formula, symmetry, system, functional, remark, result, lab value
LiNbO3-type ZnSnO3, R3c, -, evGW0, -, theoretical band gap 3.84 eV, band gap = 3.4 eV
CsCl-type LaZn, Pm-3m, -, "RPA on RPBE's orbitals, for r²SCAN+rVV10's lowest face", -, surface energy by the RPA 1.00 J/m², -
YMoF6, R-3, -, "a learned potential, on slabs that it relaxed and DFT didn't", -, "mean surface energy of the equilibrium shape, from slabs that a learned potential relaxed and DFT didn't 0.82 J/m²; share of the equilibrium shape on its main form of face, from slabs that a learned potential relaxed and DFT didn't 42 %; flatness of the equilibrium shape, from slabs that a learned potential relaxed and DFT didn't 1.035; elongation of the equilibrium shape, from slabs that a learned potential relaxed and DFT didn't 1; sphericity of the equilibrium shape, from slabs that a learned potential relaxed and DFT didn't 0.93", -
Eu2 H3 I1, P-3m1, -, r²SCAN+rVV10, -, volume 18.0 Å³/atom, -
Se3 Te1 Zn4, R3m, -, G0W0 with spin-orbit coupling, -, theoretical band gap 1.54 eV, -
Ga2 Ta1, Cmmm, -, r2SCAN meta-GGA, -, density 11.11 g/cm³; energy above competing phases 89 meV/atom; cohesive energy 4.71 eV/atom; states at Fermi level 0.32 per eV per atom, -
Al3 Ni1 Zr2, R-3m, -, r2SCAN meta-GGA, -, root-mean-square Fermi velocity 3.21 10⁵ m/s; plasma frequency along a 2.10 eV; plasma frequency along b 2.10 eV; plasma frequency along c 1.71 eV, -
Ba3P6O6N8, P-3, -, r²SCAN+rVV10, -, magnetic moment 0.00 μB/atom, -
(4 1 1)-oriented P1 Zr3 surface, P4_2/n, -, r2SCAN meta-GGA, -, work function 3.72 eV, -
Hf3Cu2Ge3, Cmcm, (130) surface, r2SCAN meta-GGA, "on (130), with the saddle 0.70 eV below the gas", barrier to splitting gaseous H2O in r2SCAN 0.00 eV, -
(0 3 -4)-oriented Fe9 Mn3 Rh1 surface, P1, -, r2SCAN meta-GGA, -, surface energy 2.26 J/m2, -
C4 Hf5 N1, Immm, -, r2SCAN meta-GGA, -, bulk modulus 253 GPa, -